Ni5ZnAl6 [Cmmm, No. 65] by DFT-r2SCAN => interband part of Im ε(ω) at a photon energy of 3 eV 11, interband part of Im ε(ω) at a photon energy of 5 eV 11
BaNi [R-3m, No. 166] by r2SCAN+rVV10 => Ba-site Vzz -9.58 ×10²¹ V/m², asymmetry parameter η of the Ba EFG tensor 0.00, absolute value of eQV_zz/h at the barium nucleus 54.7 MHz, frequency of the uppermost Ba NQR line 27.3 MHz, Ni-site Vzz -0.23 ×10²¹ V/m², asymmetry parameter η of the Ni EFG tensor 0.00